First-principles data

- amorphous SiO2 with 4.1 OH per nm², surface O atom (bonded to Si, and to B of the adsorbate; 2.3 Å below the adsorbate-free surface's top heavy atom) beside reacted BF3 (split into BF2 (on O) and F (on Si)), coverage 0.69 per nm²: HSE06 ΔSCF on r2SCAN+rVV10 geometries (remark: its lab check passed, but had no case like this; one small patch, and a learned potential made the glass; the surface is metastable, as it has a lower form; other products may be lower) oxygen 1s ionisation energy referred to the adsorbate-free surface's vacuum level after calibration against a single measured line 538.72 eV, O 1s core-level shift with respect to the substrate line 0.55 eV